As2OS2 [C2/m] by LDA (remark: doubtful: it includes the strain energy of another functional's geometry) => formation energy per atom -0.63 eV per atom
manganese distannide [P4/mmm] by RPA@PBEsol (remark: not the ground state; doubtful: it includes the strain energy of another functional's geometry) => formation energy per atom 0.11 eV per atom [measured: MnSn2 (tetragonal, I4/mcm): formation enthalpy = -27.4 kJ/mol (298 K)]
Zr2CrMnFe2 [Cmcm] by PBEsol => formation energy per atom -0.21 eV per atom
V7AlN2 [Fm-3m] by revTPSS (remark: doubtful: it includes the strain energy of another functional's geometry) => formation energy per atom -0.56 eV per atom
MgScIn6 [P4/mmm] by LDA (remark: doubtful: it includes the strain energy of another functional's geometry) => formation energy per atom -0.20 eV per atom
YPd4Cu2Ga [R-3m] by vdW-DF3-opt2 (remark: doubtful: it includes the strain energy of another functional's geometry) => formation energy per atom -0.54 eV per atom
CsScS2 [P6_3/mmc] by r²SCAN => formation energy per atom -1.98 eV per atom
C10Br8 [P2_1/c] by r²SCAN+D3(BJ)-ATM => formation energy per atom 0.11 eV per atom
In2Ga5As5Sb2 [R3m] by PBEsol => formation energy per atom -0.20 eV per atom
Mn2Ni3Au3 [Pmmm] by HSE06 (remark: doubtful) => formation energy per atom -0.28 eV per atom
Sc4PtAg2Ga [R-3m] by LDA (remark: doubtful: it includes the strain energy of another functional's geometry) => formation energy per atom -0.65 eV per atom
Fe3GaSn2 [P6/mmm] by PBEsol (remark: not the ground state) => formation energy per atom -0.10 eV per atom
MgHg2S3 [P-3m1] by LAK (remark: doubtful: it includes the strain energy of another functional's geometry) => formation energy per atom -0.39 eV per atom
Co2Ni3Si10 [Immm] by MACE-MPA-0 (machine-learned potential) => formation energy per atom -0.43 eV per atom
CaCuCl6 [R-3] by vdW-DF-C09 (remark: doubtful: it includes the strain energy of another functional's geometry) => formation energy per atom -1.21 eV per atom
Hg2CdTe3 [P-3m1] by HSE06 => formation energy per atom -0.16 eV per atom